crystal, system, theory, remark, "P-31 Fermi contact hyperfine constant A_iso of the most spin-polarized atom, charge state +1 [MHz]"
a Si dangling bond (backed by two N and one O) with P in place of the Si near the interface of SiO2 on Si3N4, 0.7 Å into the amorphous Si3N4 from interface 2, HSE06, one site in one model; this method missed its lab check, 2135.9
a Si dangling bond (backed by two O and one Si) with P in place of the Si near the interface of SiO2 on Si(110), 1.4 Å into the amorphous SiO2 from interface 1, HSE06, one site in one model; this method missed its lab check, 927.5
Ge dangling bond (backed by three O) with P in place of the Ge near the interface of nitrided GeO2 on Ge(001), 5.1 Å into the a-GeO2 from interface 1, HSE06, one site in one model; this method missed its lab check, 2403.3